Simulation summary

Sr7Mn6O20 in #38
functional: DFT (r2SCAN)
compression modulus: 81 GPa

parawollastonite (calcium metasilicate) in #14
functional: DFT (r2SCAN)
compression modulus: 103 GPa
experiment: CaSiO3 (perovskite, Pm-3m): bulk modulus = 246 GPa (from high-pressure compression data, K0' = 4, not quenchable)

CaSrTeSe in #186
functional: r²SCAN+rVV10
compression modulus: 44 GPa

PbZr16C8Te7 in #187
functional: DFT (r2SCAN)
compression modulus: 140 GPa